Q: What does r2SCAN+D3(BJ) give for Si2Sb2Te5Se (P1)?
A: The ρ_calc is 5.371 g/cm3, the nearest-neighbor distance averaged over all atoms is 2.542 angstrom, the a-axis lattice constant is 7.104 angstrom, the unit cell dimension b is 7.118 angstrom, the c lattice constant is 8.233 angstrom and the mean Te NN distance is 2.522 angstrom.

Task: estimate the r2SCAN result for rhombohedral Zn₄SSeTe₂ (R3m).
Answer: ρ_calc 5.259 g/cm3, nearest-neighbor distance averaged over all atoms 2.472 angstrom, a-axis lattice constant 4.126 angstrom, c lattice constant 40.35 angstrom and average nearest-neighbor distance at the 4-coordinate Zn site 2.528 angstrom

Q: What does r2SCAN give for trigonal Hg₃Mg₅S₅Se₃ (P3m1)?
A: The ρ_calc is 4.619 g/cm3, the nearest-neighbor distance averaged over all atoms is 2.508 angstrom, the a-axis lattice constant is 4.148 angstrom, the c lattice constant is 27.04 angstrom and the average nearest-neighbor distance at the 4-coordinate Mg site is 2.505 angstrom.

Task: estimate the r2SCAN result for Nb6AlIn2C3 (Cm).
Answer: ρ_calc 7.648 g/cm3, nearest-neighbor distance averaged over all atoms 2.381 angstrom, a-axis lattice constant 5.436 angstrom, unit cell dimension b 9.417 angstrom, c lattice constant 7.435 angstrom and cell angle beta (conventional cell) 104.1 deg

Q: What does HSE06 give for tetragonal Sr₂GeTe₂F₂ (P4̄m2)?
A: The ρ_calc is 4.881 g/cm3, the nearest-neighbor distance averaged over all atoms is 2.680 angstrom, the a-axis lattice constant is 4.254 angstrom, the c lattice constant is 10.17 angstrom and the average nearest-neighbor distance at the 4-coordinate Sr site is 2.515 angstrom.

Task: estimate the r2SCAN result for orthorhombic Au₄PdSn₃ (Pmm2).
Answer: ρ_calc 11.98 g/cm3 and average nearest-neighbor distance at the 6-coordinate Pd site 2.783 angstrom

Q: What does r2SCAN give for Ni8Al3C (P422)?
A: The ρ_calc is 7.008 g/cm3, the nearest-neighbor distance averaged over all atoms is 2.174 angstrom, the a-axis lattice constant is 5.182 angstrom, the c lattice constant is 4.964 angstrom and the average nearest-neighbor distance at the 12-coordinate Ni site is 2.546 angstrom.

Q: What does PBEsol give for orthorhombic SrCdCu₄O₆ (Pmm2)?
A: The ρ_calc is 6.120 g/cm3, the nearest-neighbor distance averaged over all atoms is 1.955 angstrom, the a-axis lattice constant is 3.956 angstrom, the unit cell dimension b is 10.63 angstrom, the c lattice constant is 3.550 angstrom and the Sr–neighbour distance averaged over the 8 closest atoms is 2.644 angstrom.